Formula	Space group	Theory	Remark	ΔE_mix vs. P63/mmc Mg and P63/mmc Zn [meV/atom]
MgZn	Pmma	GGA-PBEsol	doubtful: the cell and its end members may not have kept one structure	-66.39